Q: What does r2SCAN give for tin at a substitutional site (14-fold site) in omega-phase titanium (substituted fraction x = 1/36)?
A: The substitution energy is -1.0 eV.

Task: estimate the LDA result for Ba substituting for K in K2NaAlP2 (Ibam) (1 in 8) (remark: doubtful).
Answer: net spin moment of the cell 0.001 μB and largest spin moment on one atom 0.000 μB

Task: estimate the HSE06 result for CaAgCu4 (F-43m).
Answer: density of states within about 0.4 eV of the Fermi level 0.319 states/eV per atom

Task: estimate the r2SCAN result for a neutral platinum vacancy (site 3 of 4) in tetragonal MoPt9Cu2 (No. 123) (pure-element reservoirs, 48-atom supercell).
Answer: defect formation energy 1.5 eV

Task: estimate the r2SCAN result for a sheet of InGeTe3 (P-31m) (1 layer) (remark: doubtful).
Answer: hole mass (harmonic mean over directions) 0.276 m_e

Task: estimate the r2SCAN result for a lutetium-for-scandium substitution (site 2 of 2) in orthorhombic Sc3S4 (No. 65) (substituted fraction x = 1/12).
Answer: substitution energy -0.2 eV

Q: What does MACE-MPA-0 (machine-learned potential) give for a (010) slab of monoclinic Hf2TiCrC4 (No. 12) (4.7 Å thin film)?
A: The surface energy is 3.0 J/m2.

Q: What does PET-OMat-S (machine-learned potential) give for an yttrium-for-zirconium substitution in trigonal Ba3Zr2TaO9 (No. 164) (substituted fraction x = 1/4)?
A: The substitution energy is -1.3 eV.

Q: What does r2SCAN+SOC give for a neutral platinum vacancy (next to 4 Pt and 8 Ti) in orthorhombic Ti5Pt3 (No. 65) (32 atoms per supercell)?
A: The density of states within about 0.4 eV of the Fermi level is 1.236 states/eV per atom.

Task: estimate the vdW-DF3-opt1 result for a (010) slab of monoclinic Ba2HgAsSb (No. 11) (14.1 Å thin film).
Answer: ionization energy 3.9 eV

Task: estimate the rVV10 result for a sulfur-for-phosphorus substitution in hexagonal Nb4InC2P (No. 187) (substituted fraction x = 1/4).
Answer: substitution energy -0.3 eV

Task: estimate the HSE06 result for a (110) slab of tetragonal NbRuCu (No. 107) (4.6 Å thin film).
Answer: calculated band gap 0.0 eV